Computed values

L12 LuAl3 (Pm-3m, no. 221)
functional: rSCAN
average Fermi velocity: 8.062 10⁵ m/s

MoAg (Cmmm)
functional: DFT (PBE)
remark: doubtful
average Fermi velocity: 5.050 10⁵ m/s